Calculated properties

compound	space group	functional	density of states at the Fermi level [per eV per atom]
Zr10Sn7	P-31m, no. 162	r2SCAN	0.55
Sr2Pd3CuZn4	P-4m2	r2SCAN	0.36
Sr2Ir5Zn12	R-3m, no. 166	r2SCAN	0.56
CaLa2Ag3	P4/mmm, no. 123	r2SCAN	0.80